Formula, Case, Functional, Remark, Relative weight of the specified vibration in the band [%]
(101)-oriented alpha-cristobalite SiO2 with 4.9 Q3 Si-OH surface sites per nm², "band of the torsion of OH bonded to Si (2 modes per cell) at the reacting site before the step Hf-O-H* + ZrCl4 → Hf-O-ZrCl3* + HCl (earlier: HfCl4 binds at O-H and loses Cl as HCl, then H2O replaces the grafted group's Cl with OH, releasing HCl (three times)), supercell cross-section 1.6 nm²", r2SCAN+rVV10, -, 53
"Si(100)-(2×1), with one OH and one H on each dimer, and every OH on the same side of the row", "band of the rock of CH3 bonded to C (mixed with the rock of CH3 bonded to N; C-C stretch of CH3 bonded to C; the highest in wavenumber of 3 such; 4 modes per cell) at the reacting site after the step O-H* + Hf(NEtMe)4 → O-Hf(NEtMe)3* + HNEtMe, 1.2 nm² cell", r2SCAN+rVV10, the product may have lower forms, 38